First-principles data

According to PBEsol, a neutral lanthanum vacancy in orthorhombic intermetallic La₂Pd₂Cu (Immm, orthorhombic) (40-atom simulation cell, with respect to the elemental phases) has a formation energy of 2.0 eV. At the r²SCAN level, a neutral rhodium-on-zinc antisite defect in cubic intermetallic RhZnSn (F4̄3m, cubic) (24-site supercell) shows a density of states within about 0.4 eV of the Fermi level of 0.527 states/eV per atom. At the r²SCAN level, manganese incorporated on the iron sublattice in rhombohedral vanadium iron fluoride (VFeF₆) (R3̄, rhombohedral) (substituted fraction x = 1/4) shows a net spin moment of the cell of 12.94 μB and a largest spin moment on one atom of 4.337 μB. At the r²SCAN level, the (11-20) surface of Sc4GaGeC2 (P-6m2) (4.9 Å film) shows a mean distance to the nearest neighbour of 2.278 Å, a distance between the film's outermost nuclei of 3.126 Å and a shortest distance between two atoms of 2.123 Å. At the LDA level, tetragonal intermetallic Zr₂Ir (I4/mcm, tetragonal) shows a density of states within about 0.2 eV of the Fermi level of 1.103 states/eV per atom. At the r2SCAN+rVV10 level, a neutral selenium-on-sulfur antisite defect in monoclinic Pb₄SSe₂Te (P2/m, monoclinic) (32-atom simulation cell, with respect to the elemental phases) shows a formation energy of 0.0 eV. At the HSE06 level, the (010) surface plane of monoclinic lead cadmium sulfide (Pb₅CdS₆) (C2/m, monoclinic) (film thickness 6.2 Å) shows an electron affinity of 4.2 eV. According to r²SCAN, a free-standing 2D crystal of hexagonal Ni₂AsSe₂ (P6₃/mmc, hexagonal) (4-layer slab) has a density of states within about 0.2 eV of the Fermi level of 0.468 states/eV per atom. According to HSE06, a neutral palladium vacancy (site 5 of 7) in orthorhombic intermetallic PtPd₁₄Bi (Amm2, orthorhombic) (32-site supercell) has a density of states within about 0.4 eV of the Fermi level of 1.035 states/eV per atom. According to r²SCAN, Cd substituting for Na in Cs2NaLiTe2 (P-4m2) (1 in 4) has a lattice constant a of 5.238 Å, a lattice constant c of 8.415 Å, a mean distance from the doped site to its 4 nearest neighbours of 3.063 Å and a change in volume per atom of 0.292 %. At the HSE06 level, silver incorporated on the ruthenium sublattice in tetragonal intermetallic YRuGa₅ (P4/mmm, tetragonal) (substituted fraction x = 1/4) shows a substitution energy of 1.7 eV. At the HSE06 level, the (112̄0) surface plane of hexagonal ZnCaPH (P6₃mc, hexagonal) (film thickness 9.9 Å) shows a surface energy of 0.8 J/m2. According to SevenNet-0 (machine-learned potential), iron incorporated on the silicon sublattice in orthorhombic ZnSiN₂ (Pna2₁, orthorhombic) (substituted fraction x = 1/8) has a substitution energy of 4.7 eV. According to GAM, Hf substituting for Ca (7-fold site) in CaGe2 (P-3m1) (1 in 12) has a density of states within about 0.4 eV of the Fermi level of 0.305 states/eV per atom. According to r2SCAN+SOC, a neutral rhodium-on-zinc antisite defect in tetragonal intermetallic NbRhPtZn (I4̄m2, tetragonal) (32-atom simulation cell, with respect to the elemental phases) (remark: doubtful: it includes the strain energy of another functional's geometry) has a formation energy of -0.2 eV. According to HSE06, the (11-20) surface of ZnGeN2 (R3m) (4.8 Å film) has a computed smallest direct gap of 1.793 eV. Measurements on bulk ZnGeN2 (orthorhombic, Pna21) find a band gap of 3.3 eV. At the HSE06 level, LuNbO4 (I41/amd) shows an onset of strong absorption (10 per μm) of 6.655 eV, a reflectance at 589 nm of 10.32 %, a refractive index at 589 nm of 1.947, an extinction coefficient at 589 nm of 0.000, a refractive index at 193 nm of 2.603 and an extinction coefficient at 193 nm of 0.094. According to WC, the (100) surface plane of tetragonal intermetallic Pd₈Au (I4/mmm, tetragonal) (film thickness 4.1 Å) (remark: doubtful: it includes the strain energy of another functional's geometry) has a surface energy of 2.0 J/m2. According to AM05, TiCr2 (Fd-3m) has a density of states within about 0.4 eV of the Fermi level of 0.664 states/eV per atom. At the PBEsol level, the (112̄0) surface plane of rhombohedral Pt₆Ba₂GeAs (R3̄m, rhombohedral) (film thickness 10.0 Å) shows a density of states within about 0.2 eV of the Fermi level of 0.411 states/eV per atom. At the r²SCAN level, Bi substituting for S (site 1 of 3) in Y3CuSnS7 (P63) (1 in 14) shows a net spin moment of the cell of 1 μB and a largest spin moment on one atom of 0.278 μB. According to BLYP, the (101) surface plane of tetragonal intermetallic Ti₂V₂Ir (I4/mmm, tetragonal) (film thickness 11.9 Å) has a density of states within about 0.2 eV of the Fermi level of 1.001 states/eV per atom. At the OFR2 level, the (110) surface plane of tetragonal intermetallic VPd₂Ag (P4/mmm, tetragonal) (film thickness 9.8 Å) (remark: doubtful: it includes the strain energy of another functional's geometry) shows a surface energy of 1.7 J/m2. At the PBEsol level, tetragonal intermetallic Ti₄Mo₂CoNi (I4/mmm, tetragonal) shows a volume of 14 Å³/atom.